Calculated properties

cubic diamond (C), defect pair of an As substitutional and an O substitutional (As_C–O_C), in its lowest form at each charge by DD-r2SCAN (remark: the pair may not be bound) => trap level E_t − E_v (2+/+) 0.59 eV, pressure dependence of the (+2/+1) level above E_V, d(E_T − E_V)/dP -6 meV/GPa, pressure derivative of the (+2/+1) level depth below the conduction-band minimum 11 meV/GPa
one N atom replacing one O atom in amorphous In-Ga-Zn oxide (In:Ga:Zn atomic ratio 2:2:1), mean over sites by HSE06 (remark: a learned potential made the glass; not checked against measurements, and a related check on crystals missed) => trap level E_t − E_v (+/-) 1.64 eV
wurtzite AlN, defect pair of a Si-on-Al substitution and a N interstitial (Si_Al–Nᵢ), in its lowest form at each charge by HSE06 (remark: the pair may not be bound; not checked against measurements) => trap level E_t − E_v (2+/+) 1.27 eV, pressure dependence of the (+2/+1) level above E_V, d(E_T − E_V)/dP -12 meV/GPa, pressure derivative of the (+2/+1) level depth below the conduction-band minimum 56 meV/GPa
single interstitial In atom in a-Ta₂O₅, mean over cells' lowest sites by r2SCAN+rVV10 on r2SCAN geometries (remark: not checked against measurements; a learned potential made the glass) => trap level E_t − E_v (3+/+) 2.37 eV
rock salt MgO, Mn-on-Mg substitution (Mn_Mg), in its lowest form at each charge by DD-r2SCAN (remark: not checked against measurements) => trap level E_t − E_v (2+/+) 2.28 eV, pressure dependence of the (+2/+1) level above E_V, d(E_T − E_V)/dP 3 meV/GPa, pressure derivative of the (+2/+1) level depth below the conduction-band minimum 62 meV/GPa
2H-WSe₂ (P6₃/mmc), K interstitial (Kᵢ) by HSE06 + a hydrogenic model with r2SCAN's band mass (remark: a lower state may be missing; this method missed its lab check) => trap level E_t − E_v (+/0) 1.46 eV, donor ionization energy (+/0) 0.06 eV
alpha-quartz SiO₂ (P3₂21), Zn-on-Si substitution (Zn_Si), in its lowest form at each charge by r2SCAN (remark: not checked against measurements) => trap level E_t − E_v (-/2-) 2.82 eV, pressure dependence of the (-1/-2) level above E_V, d(E_T − E_V)/dP -1 meV/GPa, pressure derivative of the (-1/-2) level depth below the conduction-band minimum 94 meV/GPa
Ge4Se3S (P-1), interstitial Cl, an ordered alloy by DD-RSH-CAM (remark: a lower state may be missing; this method missed its lab check) => trap level E_t − E_v (+/-) 0.64 eV, trap depth E_c − E_t (+/-) 0.77 eV
a vacancy of Cl in free-standing monolayer BiOCl by r2SCAN+rVV10 (remark: such values missed their lab check) => trap level E_t − E_v (-/2-) 3.63 eV, trap depth E_c − E_t (-/2-) -0.44 eV, CTL (-1/-2) w.r.t. vacuum -4.08 eV, trap level E_t − E_v (+/-) 2.95 eV, trap depth E_c − E_t (+/-) 0.24 eV, CTL (+1/-1) w.r.t. vacuum -4.76 eV
C adatom on freestanding monolayer 1T-SnS₂ by HSE06 (remark: the same atoms are lower as another defect; such values missed their lab check) => acceptor ionization energy (0/-) 2.68 eV, trap depth E_c − E_t (0/-) -0.15 eV, CTL (0/-1) w.r.t. vacuum -4.77 eV
Ga1 In1 O4 Zn1 (R3m), Si interstitial (Siᵢ) by DD-RSH-CAM + a hydrogenic model with r2SCAN's band mass (remark: a lower state may be missing; a less sure level; the host's gap may be too wide; this method missed its lab check) => trap level E_t − E_v (2+/+) 4.36 eV, trap depth E_c − E_t (2+/+) 0.11 eV, trap level E_t − E_v (+/0) 4.44 eV, donor ionization energy (+/0) 0.03 eV
sulfur ad-atom on a single freestanding sheet of 2H-phase WS₂ by dielectric-dependent range-separated hybrid r2SCAN (remark: such values missed their lab check) => acceptor ionization energy (0/-) 2.98 eV, trap depth E_c − E_t (0/-) -0.05 eV, CTL (0/-1) w.r.t. vacuum -3.45 eV